DFT results

formula, symmetry, system, functional, remark, maximum local spin moment [μ_B]
NbCrCa2O6, P2_1/c, "(0 1 0) surface plane, 8.2-Å-thick slab", r²SCAN, not the ground state, 2.514